Simulation summary

An In atom (neighbours O at 2.06, 2.08, 2.10 and 2.10 Å; nearest metal Ga at 3.19 Å; 3.4 Å from the defect) at interstitial H (charge +1; as a hydroxyl; nearest metals Ga at 2.4 Å, Zn at 2.6 Å, Ga at 2.7 Å, Ga at 3.3 Å and In at 3.4 Å) in amorphous oxide with a metal composition of In:Ga:Zn = 1:2:1 was studied in r²SCAN (remark: not checked against measurements; a learned potential made the glass; without the cell's charged background, about 0.2 eV higher per unit of positive charge; with the core hole its sign may differ), where its ΔE_B(In 1s, initial state) with respect to the pristine-film In average equals 0.96 eV and its initial-state In 1s core-level binding energy shift relative to the same atom in the defect-free structure equals 0.31 eV.
Within r²SCAN, an In atom (bonded to 5 O; 3.21 Å from the defect) at interstitial H (charge -1; as H on metal; nearest metals Zn at 1.6 Å, In at 2.4 Å, Ga at 2.9 Å, In at 3.0 Å and In at 3.0 Å) in amorphous oxide with a metal composition of In:Ga:Zn = 4:1:1 (remark: not checked against measurements; a learned potential made the glass; usually not the lowest form at this charge; without the cell's charged background, about 0.2 eV higher per unit of positive charge; with the core hole its sign may differ) is found to have a ΔE_B(In 1s, initial state) with respect to the pristine-film In average of -0.11 eV and an initial-state In 1s core-level binding energy shift relative to the same atom in the defect-free structure of -0.01 eV.
Within r²SCAN, an In atom (bonded to 5 O; to 6 O without the defect; 2.20 Å from the defect) at an O vacancy (charge 0; the missing O was bonded to 3 In and 1 Zn; nearest metals In at 1.7 Å, In at 2.2 Å, Zn at 2.3 Å, In at 2.7 Å and Zn at 3.4 Å) in amorphous In-Zn-O with In:Zn = 2:1 (remark: not checked against measurements; a learned potential made the glass; it may ionize in a larger cell; with the core hole its sign may differ) is found to have a ΔE_B(In 1s, initial state) with respect to the pristine-film In average of 0.02 eV and an initial-state In 1s core-level binding energy shift relative to the same atom in the defect-free structure of 0.43 eV.
Within r²SCAN, an In atom (bonded to 5 O; 3.48 Å from the defect) at an O vacancy (charge 0; the missing O was bonded to 3 In; nearest metals In at 1.7 Å, In at 1.8 Å, In at 2.1 Å, In at 3.5 Å and In at 3.8 Å) in amorphous In-Zn-O with In:Zn = 5:1 (remark: not checked against measurements; a learned potential made the glass; it may ionize in a larger cell; with the core hole its sign may differ) is found to have a ΔE_B(In 1s, initial state) with respect to the pristine-film In average of 0.26 eV and an initial-state In 1s core-level binding energy shift relative to the same atom in the defect-free structure of -0.14 eV.
An In atom (bonded to 6 O; to 5 O without the defect; 2.75 Å from the defect) at interstitial H (charge +1; as a hydroxyl; nearest metals Ga at 2.4 Å, In at 2.6 Å, In at 2.8 Å, In at 2.9 Å and Zn at 3.2 Å) in amorphous In-Ga-Zn oxide (In:Ga:Zn = 10:1:1) was studied in r²SCAN (remark: not checked against measurements; a learned potential made the glass; includes a lasting rearrangement of the glass; without the cell's charged background, about 0.2 eV higher per unit of positive charge; with the core hole its sign may differ), where its ΔE_B(In 1s, initial state) with respect to the pristine-film In average equals 0.02 eV and its initial-state In 1s core-level binding energy shift relative to the same atom in the defect-free structure equals 0.32 eV.
An In atom (neighbours O at 2.04, 2.07, 2.09, 2.09 and 2.32 Å; nearest metal Zn at 3.06 Å) in amorphous oxide with a metal composition of In:Ga:Zn = 2:3:1 (quenched structure 4, no defects) was studied in r²SCAN (remark: not checked against measurements; a learned potential made the glass), where its ΔE_B(In 1s, initial state) with respect to the pristine-film In average equals -0.30 eV.
Within r²SCAN, an In atom (bonded to 5 O; 3.20 Å from the defect) (the lower in shift of 2 such) at interstitial H (charge -1; as H on metal; nearest metals In at 1.8 Å, In at 2.0 Å, In at 3.1 Å, In at 3.2 Å and In at 3.2 Å) in amorphous form of In2O3 (remark: not checked against measurements; a learned potential made the glass; usually not the lowest form at this charge; without the cell's charged background, about 0.2 eV higher per unit of positive charge; with the core hole its sign may differ) is found to have a ΔE_B(In 1s, initial state) with respect to the pristine-film In average of 0.04 eV and an initial-state In 1s core-level binding energy shift relative to the same atom in the defect-free structure of -0.12 eV.
An In atom (bonded to 5 O and 1 H; to 6 O without the defect; 2.02 Å from the defect) at an O vacancy holding two H (charge +2; as one H on metal and a hydroxyl; the missing O was bonded to 2 In and 2 Zn; nearest metals Zn at 1.9 Å, In at 2.2 Å, In at 2.5 Å, Zn at 2.6 Å and Ga at 3.3 Å) in amorphous In-Ga-Zn oxide (In:Ga:Zn = 1:1:2) was studied in r²SCAN (remark: not checked against measurements; a learned potential made the glass; without the cell's charged background, about 0.2 eV higher per unit of positive charge; with the core hole its sign may differ), where its ΔE_B(In 1s, initial state) with respect to the pristine-film In average equals 0.61 eV and its initial-state In 1s core-level binding energy shift relative to the same atom in the defect-free structure equals 0.45 eV.
Within r²SCAN, an In atom (bonded to 6 O; 3.71 Å from the defect) (the lower in shift of 2 such) at an O vacancy holding one H (charge -1; as H on metal; the missing O was bonded to 2 In, 1 Ga and 1 Zn; nearest metals Zn at 2.0 Å, Ga at 2.1 Å, In at 2.3 Å, In at 2.5 Å and In at 3.2 Å) in amorphous oxide with a metal composition of In:Ga:Zn = 3:1:1 (remark: not checked against measurements; a learned potential made the glass; it may ionize in a larger cell; metals trap two of the electrons, and in HSE06 such forms are almost never as stable as charge +1; without the cell's charged background, about 0.2 eV higher per unit of positive charge; with the core hole its sign may differ) is found to have a ΔE_B(In 1s, initial state) with respect to the pristine-film In average of -0.32 eV and an initial-state In 1s core-level binding energy shift relative to the same atom in the defect-free structure of -0.10 eV.
An In atom (bonded to 5 O; 3.73 Å from the defect) at an O vacancy holding one H (charge -1; as H on metal; the missing O was bonded to 3 In and 1 Zn; nearest metals Zn at 2.1 Å, In at 2.3 Å, In at 2.5 Å, In at 2.5 Å and In at 2.8 Å) in amorphous InGaZnO4 with a low mass density of 5.53 g cm⁻³ was studied in r²SCAN (remark: not checked against measurements; a learned potential made the glass; it may ionize in a larger cell; metals trap two of the electrons, and in HSE06 such forms are almost never as stable as charge +1; without the cell's charged background, about 0.2 eV higher per unit of positive charge; with the core hole its sign may differ), where its ΔE_B(In 1s, initial state) with respect to the pristine-film In average equals -0.03 eV and its initial-state In 1s core-level binding energy shift relative to the same atom in the defect-free structure equals -0.16 eV.
An In atom (bonded to 5 O; 3.61 Å from the defect) at an O vacancy (charge +2; the missing O was bonded to 2 In and 2 Zn; nearest metals In at 2.1 Å, Zn at 2.2 Å, In at 2.6 Å, Zn at 2.8 Å and In at 3.4 Å) in amorphous oxide with a metal composition of In:Ga:Zn = 5:1:3 was studied in r²SCAN (remark: not checked against measurements; a learned potential made the glass; without the cell's charged background, about 0.2 eV higher per unit of positive charge; with the core hole its sign may differ), where its ΔE_B(In 1s, initial state) with respect to the pristine-film In average equals 0.31 eV and its initial-state In 1s core-level binding energy shift relative to the same atom in the defect-free structure equals 0.01 eV.
Within r²SCAN, an In atom (bonded to 6 O; 3.84 Å from the defect) at interstitial H (charge -1; as a hydroxyl; nearest metals In at 2.6 Å, In at 2.8 Å, In at 2.8 Å, In at 2.8 Å and Ga at 2.8 Å) in amorphous In-Ga-O with In:Ga = 2:1 (remark: not checked against measurements; a learned potential made the glass; metals trap two of the electrons, and in HSE06 such forms are almost never as stable as charge +1; includes a lasting rearrangement of the glass; without the cell's charged background, about 0.2 eV higher per unit of positive charge; with the core hole its sign may differ) is found to have a ΔE_B(In 1s, initial state) with respect to the pristine-film In average of -0.25 eV and an initial-state In 1s core-level binding energy shift relative to the same atom in the defect-free structure of -0.20 eV.
Within r²SCAN, an In atom (neighbours O at 2.07, 2.13, 2.13, 2.14 and 2.27 Å; nearest metal Ga at 3.04 Å) in amorphous In-Ga-O with In:Ga = 1:2 (quenched structure 7, no defects) (remark: not checked against measurements; a learned potential made the glass) is found to have a ΔE_B(In 1s, initial state) with respect to the pristine-film In average of -0.09 eV.
An In atom (with a share of the trapped electrons; neighbours O at 2.16, 2.16 and 2.17 Å; nearest metal Zn at 2.63 Å; 4.05 Å from the defect) at an O vacancy holding one H (charge -1; as H on metal; the missing O was bonded to 1 In, 1 Ga and 1 Zn; nearest metals Ga at 1.7 Å, In at 2.0 Å, Zn at 2.2 Å, Ga at 3.2 Å and Ga at 3.7 Å) in amorphous oxide with a metal composition of In:Ga:Zn = 1:4:1 was studied in r²SCAN (remark: not checked against measurements; a learned potential made the glass; metals trap two of the electrons, and in HSE06 such forms are almost never as stable as charge +1; without the cell's charged background, about 0.2 eV higher per unit of positive charge; with the core hole its sign may differ), where its ΔE_B(In 1s, initial state) with respect to the pristine-film In average equals -0.21 eV and its initial-state In 1s core-level binding energy shift relative to the same atom in the defect-free structure equals -0.88 eV.
Within r²SCAN, an In atom (bonded to 5 O and 1 H; to 5 O without the defect; 2.02 Å from the defect) at interstitial H (charge -1; as H on metal; nearest metals In at 1.8 Å, In at 2.0 Å, Ga at 3.1 Å, Ga at 3.5 Å and Ga at 3.7 Å) in amorphous In-Ga-O with In:Ga = 1:1 (remark: not checked against measurements; a learned potential made the glass; usually not the lowest form at this charge; without the cell's charged background, about 0.2 eV higher per unit of positive charge; with the core hole its sign may differ) is found to have a ΔE_B(In 1s, initial state) with respect to the pristine-film In average of -0.27 eV and an initial-state In 1s core-level binding energy shift relative to the same atom in the defect-free structure of -0.35 eV.
An In atom (bonded to 7 O; 3.96 Å from the defect) at interstitial H (charge +1; as a hydroxyl; nearest metals In at 2.3 Å, In at 2.5 Å, In at 2.6 Å, Zn at 2.7 Å and In at 2.8 Å) in amorphous In-Ga-Zn oxide (In:Ga:Zn = 3:2:1) was studied in r²SCAN (remark: not checked against measurements; a learned potential made the glass; without the cell's charged background, about 0.2 eV higher per unit of positive charge; with the core hole its sign may differ), where its ΔE_B(In 1s, initial state) with respect to the pristine-film In average equals 0.39 eV and its initial-state In 1s core-level binding energy shift relative to the same atom in the defect-free structure equals 0.12 eV.
An In atom (bonded to 6 O; 3.20 Å from the defect) at an O vacancy (charge +2; the missing O was bonded to 2 In and 1 Zn; nearest metals Zn at 2.1 Å, In at 2.4 Å, In at 2.8 Å, Zn at 3.1 Å and Zn at 3.1 Å) in amorphous In-Ga-Zn oxide (In:Ga:Zn = 2:1:3) was studied in r²SCAN (remark: not checked against measurements; a learned potential made the glass; includes a lasting rearrangement of the glass; without the cell's charged background, about 0.2 eV higher per unit of positive charge; with the core hole its sign may differ), where its ΔE_B(In 1s, initial state) with respect to the pristine-film In average equals 0.02 eV and its initial-state In 1s core-level binding energy shift relative to the same atom in the defect-free structure equals -0.12 eV.
Within r²SCAN, an In atom (neighbours O at 2.08, 2.26, 2.27, 2.28 and 2.31 Å; H at 1.83 Å; nearest metal Ga at 3.22 Å; 1.83 Å from the defect) at interstitial H (charge -1; as H on metal; nearest metals In at 1.8 Å, In at 2.2 Å, Ga at 2.7 Å, Zn at 2.8 Å and Ga at 2.9 Å) in amorphous oxide with a metal composition of In:Ga:Zn = 2:1:2 (remark: not checked against measurements; a learned potential made the glass; usually not the lowest form at this charge; without the cell's charged background, about 0.2 eV higher per unit of positive charge; with the core hole its sign may differ) is found to have a ΔE_B(In 1s, initial state) with respect to the pristine-film In average of 0.08 eV and an initial-state In 1s core-level binding energy shift relative to the same atom in the defect-free structure of -0.45 eV.
Within r²SCAN, an In atom (bonded to 5 O; 2.90 Å from the defect) at interstitial H (charge +1; as a hydroxyl; nearest metals Zn at 2.3 Å, Zn at 2.3 Å, Zn at 2.6 Å, Zn at 2.6 Å and Zn at 2.7 Å) in amorphous In-Zn-O with In:Zn = 1:5 (remark: not checked against measurements; a learned potential made the glass; without the cell's charged background, about 0.2 eV higher per unit of positive charge; with the core hole its sign may differ) is found to have a ΔE_B(In 1s, initial state) with respect to the pristine-film In average of 0.04 eV and an initial-state In 1s core-level binding energy shift relative to the same atom in the defect-free structure of -0.10 eV.
Within r²SCAN, an In atom (bonded to 4 O; to 5 O without the defect; 2.40 Å from the defect) at an O vacancy (charge +2; the missing O was bonded to 2 In and 1 Ga; nearest metals Ga at 1.8 Å, In at 2.4 Å, In at 2.6 Å, Zn at 3.2 Å and In at 3.5 Å) in amorphous oxide with a metal composition of In:Ga:Zn = 5:1:6 (remark: not checked against measurements; a learned potential made the glass; without the cell's charged background, about 0.2 eV higher per unit of positive charge; with the core hole its sign may differ) is found to have a ΔE_B(In 1s, initial state) with respect to the pristine-film In average of 0.30 eV and an initial-state In 1s core-level binding energy shift relative to the same atom in the defect-free structure of 0.27 eV.
Within r²SCAN, an In atom (bonded to 6 O; 3.77 Å from the defect) at interstitial H (charge -1; as H on metal; nearest metals Ga at 1.7 Å, In at 2.3 Å, Ga at 2.9 Å, Ga at 3.2 Å and In at 3.3 Å) in amorphous In-Ga-O with In:Ga = 3:1 (remark: not checked against measurements; a learned potential made the glass; usually not the lowest form at this charge; without the cell's charged background, about 0.2 eV higher per unit of positive charge; with the core hole its sign may differ) is found to have a ΔE_B(In 1s, initial state) with respect to the pristine-film In average of -0.19 eV and an initial-state In 1s core-level binding energy shift relative to the same atom in the defect-free structure of -0.12 eV.
Within r²SCAN, an In atom (bonded to 5 O; 3.29 Å from the defect) at interstitial H (charge -1; as H on metal; nearest metals Zn at 1.7 Å, In at 2.0 Å, Zn at 2.8 Å, In at 3.3 Å and Zn at 3.4 Å) in amorphous oxide with a metal composition of In:Ga:Zn = 1:1:4 (remark: not checked against measurements; a learned potential made the glass; usually not the lowest form at this charge; without the cell's charged background, about 0.2 eV higher per unit of positive charge; with the core hole its sign may differ) is found to have a ΔE_B(In 1s, initial state) with respect to the pristine-film In average of 0.21 eV and an initial-state In 1s core-level binding energy shift relative to the same atom in the defect-free structure of -0.07 eV.